Simulation summary

Task: estimate the SevenNet-l3i5+D3(BJ) (machine-learned potential) result for BaSrCa2Si2 (barium strontium calcium silicide) in Pmn21, No. 31.
Answer: average volume per atom 30.5 A^3/atom

Q: What does r²SCAN give for CdZnSSe in Pmm2, No. 25?
A: The average volume per atom is 23.9 A^3/atom.

Task: estimate the vdW-DF2 result for γ′-trinickel aluminide in Pm-3m, No. 221 (+1% uniaxial strain along [001]).
Answer: average volume per atom 12.1 A^3/atom

Q: What does r2SCAN+D3(BJ) give for Bi4O2S2TeSe in Cm, No. 8?
A: The average volume per atom is 25.2 A^3/atom.